Simulation summary

Q: What does GGA-PBEsol give for a neutral Al vacancy (next to 6 Al, 3 Cu, 2 Ni and 3 Pt) in PtNiCuAl3 (P3m1) (36-atom cell, from the pure elements) (remark: doubtful)?
A: The ΔE_f is 1.0 eV.

Task: estimate the GGA-PBEsol result for a neutral palladium monovacancy in a sheet of PdSeO3 (palladium selenite) (pure-element reservoirs, 40-atom supercell) (remark: doubtful).
Answer: ΔE_f 1.8 eV

Task: estimate the HISS result for germanium-site bismuth in Sr3GeO5 (P-43m) (1 of 4 replaced).
Answer: computed highest occupied to lowest unoccupied eigenvalue gap 1.932 eV, net spin magnetization integrated over the cell 1 μB and maximum spin magnetic moment on a single atom 0.206 μB

Q: What does MS1 give for the (11-20) facet of rubidium silver arsenide (Rb5AgAs2) (R-3m) (8.9 Å slab)?
A: The E_vac − E_VBM is 2.4 eV.

Q: What does GGA-PBEsol give for a slab cut parallel to the (100) plane of Ag-In compound Ag4In5 (ca. 10 Å thick) (remark: doubtful)?
A: The D(E) averaged from about 0.2 eV below to about 0.2 eV above E_F is 0.388 states/eV per atom.

Q: What does r²SCAN give for InKSbH (R3m)?
A: The computed lowest direct bandgap is 1.202 eV.

Task: estimate the HSE03 result for the (11-20) facet of Sr-Al compound SrAl (R-3m) (11.2 Å slab).
Answer: vacuum work function 3.1 eV

Q: What does HSE give for LaHfSbO6 (P312)?
A: The unit-cell parameter a is 5.374 Å, the lattice parameter c is 5.154 Å, the D_calc is 6.893 g/cm³, the nearest-neighbor distance averaged over all atoms is 2.051 Å and the shortest interatomic distance d_min is 1.989 Å.

Task: estimate the HSE result for the Ta-W-Mo compound Ta6WMo5 (Immm).
Answer: D(E) averaged from about 0.4 eV below to about 0.4 eV above E_F 0.657 states/eV per atom

Task: estimate the r2SCAN+rVV10+SOC result for a neutral tungsten monovacancy in Ti-W compound Ti2W (I4/mmm) (27-atom supercell).
Answer: D(E) averaged from about 0.4 eV below to about 0.4 eV above E_F 1.482 states/eV per atom

Task: estimate the GGA-PBEsol result for cadmium-site zinc (site 1 of 6) in magnesium cadmium telluride (MgCd6Te7) (R3m) (1 of 18 replaced).
Answer: computed widest band gap in the vicinity of the Fermi level 0.777 eV and computed highest occupied to lowest unoccupied eigenvalue gap 0.777 eV

Task: estimate the SCAN result for Pb substituting for Sn (next to 3 Ge and 1 Si) in SnGe4Si (Pm) (1 in 4).
Answer: D(E) averaged from about 0.4 eV below to about 0.4 eV above E_F 0.063 states/eV per atom